{"compound": "Na4CaP6O18", "space_group": "C2/c", "method": "r²SCAN", "per-atom electron population of the occupied P(3p) states": 1.2, "centre of gravity of the occupied P 3p states with respect to the top of the valence band [eV]": -5.28, "per-atom electron population of the occupied O(2p) states": 5.0, "centre of gravity of the occupied O 2p states with respect to the top of the valence band [eV]": -2.51}
{"compound": "PbBi2CdO6", "space_group": "R3", "method": "r²SCAN", "lead electric field gradient (V_zz) [×10²¹ V/m²]": 13.6, "Pb quadrupolar asymmetry parameter η_Q": 0.00, "cadmium electric field gradient (V_zz) [×10²¹ V/m²]": 8.34, "Cd quadrupolar asymmetry parameter η_Q": 0.00}
{"compound": "Ba2Pt2In", "space_group": "Immm", "method": "r²SCAN", "real part of the dielectric function at 633 nm": -1.4, "Im(ε) at 633 nm": 13}
{"compound": "Mn2NiAuN", "space_group": "P4/mmm", "method": "r²SCAN", "Fermi-level density of states [per eV per atom]": 0.40}